Calculated properties

## 6-coordinate surface site on α-AlF3(01-12), ligand transfer F* + BCl3 → Cl* + BFCl2, which hands Cl to a top Al atom (originally bonded to 6 F; already with 2 Cl in place of as many F), 1.92 nm² cell
transition-state theory on ωB97M-V//r2SCAN+rVV10 results
remark: r2SCAN+rVV10 missed its lab check on barriers; a higher saddle may lie on the way; the barrier may be largely the molecule's release from another site; the products lie above the transition state
log10 of the rate per empty site in s⁻¹ for gas-phase reactant at 1 Torr crossing the barrier at 250 °C: -15.5
log10 of the rate per empty site in s⁻¹ for gas-phase reactant at 1 Torr crossing the barrier at 350 °C: -12.7
common logarithm of the elementary-step rate constant in s⁻¹ at 150 °C, referenced to the adsorbed state: -19.7
common logarithm of the elementary-step rate constant in s⁻¹ at 250 °C, referenced to the adsorbed state: -13.3
common logarithm of the elementary-step rate constant in s⁻¹ at 350 °C, referenced to the adsorbed state: -9.0

## otherwise H-terminated Si(001)-(2×1) with rebonded SB steps, reaction Ge2H6(g) → Ge2H5* + H* (dissociative adsorption) at two neighbouring rebonded atoms at a step's foot (bare Si and bare Si), 4.73 nm² cell
transition-state theory on r2SCAN+rVV10 results
remark: this method missed its lab check on barriers; the saddle may be that of another motion
base-10 logarithm of the per-site rate (s⁻¹, per free site) of barrier crossing from the gas at 1 Torr and 400 °C: 3.8
base-10 logarithm of the per-site rate (s⁻¹, per free site) of barrier crossing from the gas at 1 Torr and 600 °C: 3.3
base-10 logarithm of the per-site rate (s⁻¹, per free site) of barrier crossing from the gas at 1 Torr and 800 °C: 3.1
base-10 logarithm of the per-site rate (s⁻¹, per free site) of barrier crossing from the gas at 1 Torr and 1000 °C: 2.9
log k (base 10, s⁻¹) referenced to the adsorbed state, T = 400 °C: 11.9
log k (base 10, s⁻¹) referenced to the adsorbed state, T = 600 °C: 11.9

## otherwise H-covered Ge(001)-2×1, reaction SiHCl3(g) → SiCl3* + H* (dissociative adsorption) at the two atoms of one dimer (bare Ge and bare Ge), 2.56 nm² cell
transition-state theory on r2SCAN+rVV10 results
remark: this method missed its lab check on barriers
base-10 logarithm of the per-site rate (s⁻¹, per free site) of barrier crossing from the gas at 1 Torr and 300 °C: -0.5
base-10 logarithm of the per-site rate (s⁻¹, per free site) of barrier crossing from the gas at 1 Torr and 400 °C: -0.2
base-10 logarithm of the per-site rate (s⁻¹, per free site) of barrier crossing from the gas at 1 Torr and 500 °C: 0.0
log k (base 10, s⁻¹) referenced to the adsorbed state, T = 300 °C: 7.5
log k (base 10, s⁻¹) referenced to the adsorbed state, T = 400 °C: 8.1
log k (base 10, s⁻¹) referenced to the adsorbed state, T = 500 °C: 8.6

## α-cristobalite SiO2(101) surface with a coverage of 4.9 F/nm², etch step (*O)3SiF + CHF3(g) → (*O)2SiF2 + *OCHF2 (CHF3 breaking the Si-O back bond), 1.63 nm² cell
transition-state theory on rev-vdW-DF2//r2SCAN+rVV10 results
remark: r2SCAN+rVV10 missed its lab check on barriers
log10 reaction rate (s⁻¹ per free site, from gas, 1 Torr, 25 °C): -40.3
log10 reaction rate (s⁻¹ per free site, from gas, 1 Torr, 250 °C): -22.2
log10 reaction rate (s⁻¹ per free site, from gas, 1 Torr, 600 °C): -12.3
decadic logarithm of the barrier-crossing rate constant in s⁻¹ from the adsorbed state at 25 °C: -33.0
decadic logarithm of the barrier-crossing rate constant in s⁻¹ from the adsorbed state at 250 °C: -13.8

## otherwise H-covered Si(110), reaction Si2H6(g) → Si2H5* + H* (dissociative adsorption) at two bonded surface atoms (bare Ge and bare Ge), 1.25 nm² cell
transition-state theory on RPBE//r2SCAN+rVV10 results
remark: r2SCAN+rVV10 missed its lab check on barriers
base-10 logarithm of the per-site rate (s⁻¹, per free site) of barrier crossing from the gas at 1 Torr and 400 °C: -5.8
base-10 logarithm of the per-site rate (s⁻¹, per free site) of barrier crossing from the gas at 1 Torr and 600 °C: -4.0
base-10 logarithm of the per-site rate (s⁻¹, per free site) of barrier crossing from the gas at 1 Torr and 800 °C: -2.9
base-10 logarithm of the per-site rate (s⁻¹, per free site) of barrier crossing from the gas at 1 Torr and 1000 °C: -2.0

## (000-1) face of 4H-SiC terminated by hydrogen, reaction SiH2Cl2(g) + H* → SiH2Cl* + HCl(g) (exchange with a surface group; the two bonds swap partners) at a surface C atom, 0.98 nm² cell
transition-state theory on rev-vdW-DF2//r2SCAN+rVV10 results
remark: not checked against measurements
log10 reaction rate (s⁻¹ per free site, from the gas, 1 Torr, 1100 °C): -5.9
log10 reaction rate (s⁻¹ per free site, from the gas, 1 Torr, 1350 °C): -4.6
log10 reaction rate (s⁻¹ per free site, from the gas, 1 Torr, 1600 °C): -3.7

## amorphous Si3N4 with NH2 and NH surface densities of 4.3 and 4.3 nm⁻², etch step (*N)3Si(OH) + H2O(g) → (*N)2Si(OH)2 + *NH (H2O breaking the Si-N back bond, with a neighbouring group of the surface as the proton's relay), at the Si that starts bonded to O at 1.65, N at 1.74, N at 1.75 and N at 1.77 Å, whose 1.75 Å bond breaks, 1.16 nm² cell
transition-state theory on rev-vdW-DF2//r2SCAN+rVV10 results
remark: r2SCAN+rVV10 missed its lab check on barriers; its edge-sharing tetrahedra may be unusually reactive; one patch of a glass that a learned potential made; one site of one small amorphous model; the surface is metastable, as it has a lower form
log10 reaction rate (s⁻¹ per free site, from gas, 1 Torr, 25 °C): -25.4
log10 reaction rate (s⁻¹ per free site, from gas, 1 Torr, 250 °C): -13.7
log10 reaction rate (s⁻¹ per free site, from gas, 1 Torr, 600 °C): -7.4
decadic logarithm of the barrier-crossing rate constant in s⁻¹ from the adsorbed state at 25 °C: -22.8
decadic logarithm of the barrier-crossing rate constant in s⁻¹ from the adsorbed state at 250 °C: -7.8
decadic logarithm of the barrier-crossing rate constant in s⁻¹ from the adsorbed state at 600 °C: 0.2